Computed values

## pristine (0001) facet of α-phase Al2O3, surface Al atom (bonded to 3 O, and to C of the adsorbate; 0.5 Å above the adsorbate-free surface's top heavy atom; one of 2 alike) beside reacted GaMe3 (split into CH3Ga (on O) and 2 × CH3 (on Al)), coverage 0.73 per nm²
PBEsol ΔSCF on r2SCAN+rVV10 geometries results
remark: its lab check passed, but had no case like this; other products may be lower
Al 2p3/2 core-level shift with respect to the substrate line: -0.93 eV

## first intermediate in the aqueous cleavage of the Al-O bond of [Al(OH)3-OSi(OH)3]⁻ (a cluster model of a silicate of Al) by HF, 3 further explicit waters, etchant at 1 mol/L, a path on which the metal first binds the new group; at this point: with the bond whole and a new group other than water on the metal
B3LYP-D4/C-PCM results
length of the Al–O bond to the leaving group: 1.740 Å
Al–F distance to the incoming group: 1.714 Å
bond angle between the newly attached and departing groups: 110 deg